formula & system & functional & In-O WBO (bond to leaving group) & net atomic charge of the indium centre from intrinsic atomic orbitals [e] & partial charge on the leaving oxygen from intrinsic atomic orbital analysis [e] \\
\hline
third intermediate, HF$_2$⁻(aq) cleavage of In-O in InCl$_2$(H$_2$O)-OIn(OH)$_2$(H$_2$O) (cluster model of In$_2$O$_3$) & 3 further explicit waters, etchant at 1 mol/L, a path on which the metal first binds the new group; at this point: with the bond whole and a new group other than water on the metal & ωB97M-V/SMD//B3LYP-D4 & 0.19 & 1.36 & -0.70 \\